[r2SCAN+rVV10] P-3m1 Ta2C(10-10) on I4/mmm Ca4Bi2O(001): shortest interatomic distance across the interface = 2.70 angstrom, interface dipole potential = 0.316 eV
[r2SCAN+rVV10] cubic Pt (111)/hexagonal CdSe (10-10): shortest interatomic distance across the interface = 2.43 angstrom, interface dipole potential = 0.753 eV
[r2SCAN+rVV10] Fm-3m Au(111) on Fd-3m Si(111): shortest interatomic distance across the interface = 2.38 angstrom, interface dipole potential = 0.278 eV
[r2SCAN+rVV10] P63/mmc Zn(0001) on P-3m1 BaMg2Sb2(0001): shortest interatomic distance across the interface = 2.81 angstrom, interface dipole potential = 0.540 eV
[r2SCAN+rVV10] hexagonal Ru (0001)/rhombohedral InSe (0001): shortest interatomic distance across the interface = 2.49 angstrom, interface dipole potential = 0.604 eV
[r2SCAN+rVV10] P63/mmc NbSe2(0001) on F-43m LuNiSb(110): shortest interatomic distance across the interface = 2.37 angstrom, interface dipole potential = 2.07 eV
[r2SCAN+rVV10] tetragonal NbP (101)/rhombohedral Ba3As2O8 (0001): shortest interatomic distance across the interface = 3.37 angstrom, interface dipole potential = 0.951 eV
[r2SCAN+rVV10] orthorhombic W2C (010)/cubic Si (110): shortest interatomic distance across the interface = 1.87 angstrom, interface dipole potential = -0.542 eV
[r2SCAN+rVV10] cubic Nb (111)/monoclinic Al2Ge2O7 (100): shortest interatomic distance across the interface = 1.92 angstrom, interface dipole potential = -1.53 eV
[r2SCAN+rVV10] orthorhombic Hf3AlN (021)/tetragonal AgAlS2 (101): shortest interatomic distance across the interface = 2.50 angstrom, interface dipole potential = 0.0421 eV
[r2SCAN+rVV10] cubic NdS (100)/orthorhombic BaB2Se6 (001): shortest interatomic distance across the interface = 2.86 angstrom, interface dipole potential = -1.92 eV
[r2SCAN+rVV10] P63mc MoN(11-20) on C2/c Nb2O5(100): shortest interatomic distance across the interface = 2.01 angstrom, interface dipole potential = -1.24 eV
[r2SCAN+rVV10] hexagonal NbSi2 (10-10)/orthorhombic AgCuS (010): shortest interatomic distance across the interface = 2.42 angstrom, interface dipole potential = -1.68 eV
[r2SCAN+rVV10] P4/mmm TiAl(101) on P63/mmc InGaO3(0001): shortest interatomic distance across the interface = 1.80 angstrom, interface dipole potential = -0.140 eV
[r2SCAN+rVV10] cubic GeTe (100)/tetragonal MgGeP2 (001): shortest interatomic distance across the interface = 2.37 angstrom
[r2SCAN+rVV10] P63/mmc Re(0001) on R-3m Ba3As2O8(0001): shortest interatomic distance across the interface = 2.46 angstrom, interface dipole potential = 3.91 eV
[r2SCAN+rVV10] I4/mmm Na2HgO2(001) on Ia-3 In2O3(100): shortest interatomic distance across the interface = 2.14 angstrom
[r2SCAN+rVV10] rhombohedral Sb (0001)/monoclinic TaON (100): shortest interatomic distance across the interface = 2.82 angstrom, interface dipole potential = -0.878 eV
[r2SCAN+rVV10] trigonal TiSe2 (0001)/monoclinic YNbO4 (010): shortest interatomic distance across the interface = 3.02 angstrom, interface dipole potential = -0.0527 eV
[r2SCAN+rVV10] Fm-3m Pd(100) on I-42d MgGeAs2(110): shortest interatomic distance across the interface = 2.39 angstrom, interface dipole potential = 0.645 eV
[r2SCAN+rVV10] P63/mmc Tc(0001) on P3121 BiPO4(10-10), fit 3: shortest interatomic distance across the interface = 2.06 angstrom
[r2SCAN+rVV10] R-3m PtCoO2(11-20) on Cmc21 Si2N2O(010), fit 2: shortest interatomic distance across the interface = 1.69 angstrom, interface dipole potential = -1.08 eV
[r2SCAN+rVV10] orthorhombic Cu3Al (001)/cubic SrTiO3 (110): shortest interatomic distance across the interface = 1.81 angstrom, interface dipole potential = 0.607 eV
[r2SCAN+rVV10] cubic Cu (111)/orthorhombic Cs2P3 (111): shortest interatomic distance across the interface = 2.29 angstrom, interface dipole potential = 2.86 eV